DFT results

| formula | space group | case | method | remark | theoretical bandgap [eV] | measured |
|---|---|---|---|---|---|---|
| Co3Pt2Cu | C2/m | -2.25% biaxial strain in the (001) plane | DFT (PBEsol) | - | 0.0 | - |
| orthorhombic ordered ZrCo₂Mg₀.₅Zn₀.₅ | Amm2 | - | HISS | - | 0.0 | - |
| tetragonal GeS₂ | P4₂/nmc | at 1 GPa | r2SCAN50 | - | 5.1 | GeS2 (phase not stated) at ambient pressure: band gap 3.4 eV |
| orthorhombic AuBiCs₂ | Cmcm | - | r2SCAN+D3(BJ) | - | 1.2 | - |
| tetragonal ordered Cd₀.₄Mg₀.₆Se | I-4m2 | - | r2SCAN meta-GGA | - | 2.1 | - |
| CsInMo2O8 | P-3m1 | - | SCAN0 | - | 6.9 | - |
| CsVCl3 | P63/mmc | +1.5% biaxial strain in the (0001) plane, other dimensions held | DFT (PBEsol) | doubtful: the run may have ended in a false, metastable or unconverged electronic or spin state | 0.0 | - |
| trigonal Cd₄Hg₂S₃Se₃ | P3m1 | +0.8% biaxial strain in the (0001) plane | GW (G₀W₀@r2SCAN) | - | 0.8 | - |